DFT results

| compound | symmetry | functional | exfoliation energy [meV/Å²] |
|---|---|---|---|
| Cr<sub>2</sub>O<sub>4</sub>(IO<sub>3</sub>) | P1 | r²SCAN+rVV10 | 39.8 |